According to M06-SX, Al1 Ba2 Nb1 O6 in Fm-3m (uniaxial [111] strain of +3%) has a calculated electronic band gap of 4.93 eV.
At the hybrid DFT (HSE06) level, As7 Ga1 In6 in R3m shows a calculated electronic band gap of 0.32 eV.
According to optPBE-vdW, Co1 Cu8 in I4/mmm (in the Cu8Al lattice) has a calculated electronic band gap of 0.00 eV.
At the hybrid DFT (HSE06) level, In1 Nb6 Sn1 in Pm-3 ([001] axis strained by +2%, remaining dimensions unchanged) shows a calculated electronic band gap of 0.00 eV.
At the hybrid DFT (HSE06) level, Ag1 Au2 Zn1 in R-3m shows a calculated electronic band gap of 0.00 eV.
According to HISS, Mg2Pb2SnS5 in R3m (+2.4% uniaxial strain along [0001], other dimensions held) has a calculated electronic band gap of 0.86 eV.
At the DFT (r2SCAN) level, Rh4Bi4Se3S in R3 (+1.6% uniaxial strain along [11-20]) shows a calculated electronic band gap of 0.33 eV.
At the BLYP+SOC level, Co1 Ni5 in P4/mmm shows a calculated electronic band gap of 0.00 eV.
According to hybrid DFT (HSE06), MoPbO2 in C2/m has a calculated electronic band gap of 0.00 eV.
According to vdW-DF2, N3 Ta1 W2 in R32 has a calculated electronic band gap of 0.00 eV.
According to hybrid DFT (HSE06), PtGe in C2/m (at 2 GPa) has a calculated electronic band gap of 0.00 eV. Experimentally, PtGe (phase not stated) at ambient pressure has a band gap of 0 eV (a metal, no gap).
According to PBEsol+DMFT, Ta2NbSi2C5 in P3m1 has a calculated electronic band gap of 0.00 eV.